formula  case  method  remark  result
α-cristobalite SiO2(101) slab terminated by 4.9 single Si–OH groups per nm² of surface  etch step (*O)SiF3 + HF(g) + H2O(g) → *OH + H2O(g) + SiF4(g) (HF breaking the last Si-O back bond, with H2O as the proton's relay), cell area 1.63 nm²  r²SCAN+rVV10  the saddle covers only a later part of the step; the saddle covers only part of the step  change in surface-normal dipole per cell at the TS vs. the pre-reaction surface (outward positive) -0.24 e Å
fluorine-passivated Si0.5Ge0.5(100)-2×1 surface with a single F bonded to every dimer atom  etch step (*Ge)(*Si)GeF2 + HF(g) → (*Si)GeF3 + *GeH (HF breaking the Ge-Ge back bond; once the site has reacted with 1 F2), Ge centre, initial d(Ge–F) = 1.72, 1.78 Å, d(Ge–Si) = 2.40 Å, d(Ge–Ge) = 2.43 Å, breaking the bond initially 2.43 Å long, 1.22 nm² cell  r²SCAN+rVV10  one random arrangement of the alloy  change in surface-normal dipole per cell at the TS vs. the pre-reaction surface (outward positive) -0.02 e Å; partial atomic charge (Hirshfeld) of the reacting F in the transition structure -0.10 e; partial atomic charge (Hirshfeld) of the reacting H in the transition structure 0.04 e; Δμ_z per cell (surface with adsorbed products − initial surface, z pointing out of the surface) -0.05 e Å
AlN(10-10) slab, otherwise clean  reaction In(CH3)2* → InCH3* + CH3* (decomposition of an adsorbed fragment; the group's CH3 moves to a surface Al atom that is three or more bonds from its site, and its In atom bonds to a surface N atom that is two bonds from its site) at two bonded surface atoms (Al-H and N-In(CH3)2), cell area 1.23 nm²  r²SCAN+rVV10  the saddle may be that of another motion  out-of-plane dipole moment change per cell from the starting surface to the transition state (outward positive) 0.14 e Å
hydroxylated β-Ga2O3(010) with 5.8 terminal and 5.8 bridging OH per nm²  etch step *Ga + *OH + HI(g) → *Ga-I + H2O(g) (HI turning OH into H2O), cell area 1.37 nm²  r²SCAN+rVV10  -  Δμ per cell along the outward normal (final minus initial surface, any gaseous product removed) -0.39 e Å
(001)-oriented InP (2×2 surface, H-covered)  reaction Sb2(g) → Sb2* (adsorption of a growth species), one H on every surface dimer, 1.39 nm² simulation cell  r²SCAN+rVV10  -  change in the cell's outward dipole (with the molecule adsorbed, from the slab before adsorption) 0.06 e Å
Si(100)(2×1) with two I atoms per dimer (one on each Si)  etch step (*Si)2(*SiI)SiI + H2O(g) → (*Si)2(*SiI)Si(OH) + HI(g) (H2O replacing I), cell area 1.18 nm²  r²SCAN+rVV10  includes the strain of a crowded layer  change in surface-normal dipole per cell at the TS vs. the pre-reaction surface (outward positive) -0.18 e Å; partial atomic charge (Hirshfeld) of the reacting Si in the transition structure 0.14 e; partial atomic charge (Hirshfeld) of the reacting I in the transition structure -0.25 e; partial atomic charge (Hirshfeld) of the reacting O in the transition structure -0.16 e; partial atomic charge (Hirshfeld) of the reacting H in the transition structure 0.08 e; Δμ per cell along the outward normal (final minus initial surface, any gaseous product removed) 0.00 e Å
4H-SiC(0001), with one H on each top Si atom  etch step (*C)3Si• + Cl2(g) → (*C)3SiCl + Cl(g) (the dangling bond taking Cl from Cl2), 0.98 nm² cell  r²SCAN+rVV10  on the hexagonally stacked one of this polytype's two terraces  Δμ per cell along the outward normal (final minus initial surface, any gaseous product removed) -0.08 e Å
Ge(111) with a monolayer of H (one on each outermost Ge atom)  etch step (*Ge)2GeF2 + HF(g) + HF(g) → (*Ge)GeF3 + *GeH + HF(g) (HF breaking the Ge-Ge back bond, with a second HF as the proton's relay; once the site has reacted with 1 HF), cell area 1.25 nm²  r²SCAN+rVV10  -  change in surface-normal dipole per cell at the TS vs. the pre-reaction surface (outward positive) -0.12 e Å; Δμ per cell along the outward normal (final minus initial surface, any gaseous product removed) -0.16 e Å
GaN(10-10) with all top-layer Ga and N atoms singly terminated by NH2 and H, respectively  etch step *Ga + *NH2 + HF(g) → *Ga-F + NH3(g) (HF turning NH2 into NH3; once the site has reacted with 1 HF), cell area 0.99 nm²  r²SCAN+rVV10  -  Δμ per cell along the outward normal (final minus initial surface, any gaseous product removed) -0.14 e Å
clean GaP(110) surface  etch step *PH2 + *PH → *P + PH3(g) (PH3 forming from PH2 and a neighbouring PH; once the site has reacted with 3 HF), cell area 1.25 nm²  r²SCAN+rVV10  the product's form varies between like surfaces  Δμ per cell along the outward normal (final minus initial surface, any gaseous product removed) -0.35 e Å